{"compound": "Ca2NiN2", "space_group": "C2/m", "method": "PBEsol", "DOS near E_F (about ±0.2 eV) [states/eV per atom]": 0.402}